Simulation summary

When Cu$_4$LiPd$_7$ (No. 25) is calculated with HSE06, the computed E$_{gap}$ is 0.00 eV. We ran HSE06@PBE on aluminium monotelluride (No. 12) (at the lattice parameters of GaTe) and found that its computed E$_{gap}$ is 1.96 eV. We ran BLYP on Hf4BC3 (Pm-3m) (+0.8% uniaxial strain along [111]) and found that its computed E$_{gap}$ is 0.00 eV. When PbAuAgO$_2$ (No. 15) is calculated with HSE06, the computed E$_{gap}$ is 1.67 eV. We ran TASK on ScBr2I (P63/mmc) and found that its computed E$_{gap}$ is 0.00 eV. When Ga$_2$AlCu$_3$Te$_6$ (No. 157) is calculated with BEEF-vdW, the computed E$_{gap}$ is 0.00 eV. We ran HSE06+D3(BJ) on Mo$_2$NbSe$_4$Te$_2$ (No. 187) and found that its computed E$_{gap}$ is 0.00 eV. When C$_8$H$_5$NiS$_5$ (No. 4) (P = 3 GPa) is calculated with HSE06+D3(BJ), the computed E$_{gap}$ is 1.03 eV.